1. the gas-phase ion-pair formation e⁻ + HfS2 → HfS⁺ + S⁻ + e⁻: B2GP-PLYP-D3(BJ)//ωB97X-D3(BJ) (remark: not checked against measurements) thermodynamic threshold energy at 0 K 10.10 eV
2. e + BiOF → F + BiO+ + 2e (dissociative ionization, gas phase): CCSD(T)//ωB97X-D3(BJ) (remark: not checked against measurements) thermodynamic threshold energy at 0 K 11.97 eV